compound	symmetry	theory	remark	calculated bandgap [eV]
TlInP2Se6	P-1, No. 2	HSE06	it relaxed far from the starting structure	2.4
K2ReH9	P-62m	vdW-DF2	-	5.0